Simulation summary

At the r²SCAN+rVV10 level, the short-circuited WN/wz-AlN/WN heterostructure (W-terminated electrodes, all layers (0001)-oriented) (film thickness 8 cation planes, NiAs-type WN electrodes strained to the film, sharp interfaces, single domain, plane index increasing in the direction of P) (remark: not checked against measurements) shows an out-of-plane polar displacement of cations relative to anions in cation layer 1 of 0.60 Å, an out-of-plane polar displacement of cations relative to anions in cation layer 2 of 0.60 Å, an out-of-plane polar displacement of cations relative to anions in cation layer 3 of 0.60 Å, an out-of-plane polar displacement of cations relative to anions in cation layer 4 of 0.60 Å, an out-of-plane polar displacement of cations relative to anions in cation layer 5 of 0.60 Å and an out-of-plane polar displacement of cations relative to anions in cation layer 6 of 0.60 Å.

According to G₀W₀@r²SCAN + r²SCAN relaxation energies, interstitial W in monoclinic ZrO2 (P21/c) (remark: a lower state may be missing; spin-orbit coupling matters here, and is left out; less sure for a partly filled d or f shell; an unsure finite-size correction; the host's gap may be too narrow; not converged with the cell's size; not checked against measurements) has a (+6/+5) transition level above the valence band of 1.13 eV, a (+5/+4) transition level above the valence band of 1.96 eV and a (+4/+3) transition level above the valence band of 2.38 eV.

At the PBE0-D3(BJ)//ωB97X-D3(BJ) level, gaseous ZnHEt (name: ethylhydridozinc) (remark: not checked against measurements) shows an ionisation energy (vertical) of 9.22 eV and an adiabatic ionization energy of 8.65 eV.

According to LC-ωPBE-D3(BJ)/SMD//B3LYP-D4, the aqueous cleavage of the Si-O bond of C6H18O3Si3 (SMILES C[Si]1(C)O[Si](C)(C)[O:2][Si:1](C)(C)O1, between its mapped atoms) by OH⁻ (3 further explicit waters, etchant at 1 mol/L, associative path) (remark: this method missed its lab check) has a G(reactant complex) − G(separated reactants) at 25 °C of 44.1 kJ/mol, a free energy of the Si–O bond-forming transition state TS1 relative to the isolated reactants at 25 °C of 72.9 kJ/mol, a relative Gibbs energy of the intermediate adduct (25 °C, separated reactants taken as zero) of 61.1 kJ/mol, a Gibbs free energy change ΔG on going from the separated reactants to the second TS (Si–O scission) at 25 °C of 71.1 kJ/mol and a G(product complex) − G(separated reactants) at 25 °C of 5.1 kJ/mol.

According to r²SCAN, an O atom (bonded to 3 In and 1 Zn; 2.59 Å from the defect) at interstitial H (charge -1; as H on metal; nearest metals In at 2.0 Å, In at 2.0 Å, In at 2.5 Å, In at 3.0 Å and Zn at 3.1 Å) in a-InGaZnO (In:Ga:Zn = 10:1:1) (remark: not checked against measurements; a learned potential made the glass; usually not the lowest form at this charge; without the cell's charged background, about 0.2 eV higher per unit of positive charge; with the core hole its sign may differ) has an O 1s binding energy shift in the initial-state approximation, relative to the O mean in the pristine film of 0.08 eV and an O 1s binding energy shift without final-state effects, relative to the same atom in the absence of the defect of -0.28 eV.

At the HSE06 on r²SCAN geometries level, an O atom (neighbours Zn at 2.03 Å (which has 4 O), In at 2.17 Å (5 O), In at 2.31 Å (4 O), In at 2.49 Å (5 O); 3.02 Å from the defect) at an O vacancy (charge +1; the missing O was bonded to 2 In and 1 Zn; nearest metals In at 2.0 Å, Zn at 2.1 Å, In at 2.3 Å, In at 3.1 Å and Zn at 3.8 Å) in a-In-Zn-O (cation ratio In:Zn = 1:1) (remark: a learned potential made the glass; it may ionize in a larger cell; this form is never the stable one in HSE06) shows a s-projected atomic spin population (PAW sphere) of 0.008 electrons and an atomic p spin population (PAW sphere) of 0.057 electrons.

At the B3LYP-D4/C-PCM with no outer waters level, [Ga(NH3)6]3+ (solvent: water) (six-coordinate octahedral, total spin 0) shows a N–H bond length of the H with the most positive partial charge of 1.025 Å, a vibrational ZPE of 614.7 kJ/mol, a harmonic wavenumber of the Ga–ligand breathing mode (symmetric stretch) of 437 cm⁻¹ and a ligancy of Ga of 6.

According to ωB97M-V//ωB97X-D3(BJ), gaseous BH(NMe2) (name: (dimethylamido)hydridoboron) has a positive-ion energy change on relaxing from the neutral's geometry of -1.19 eV.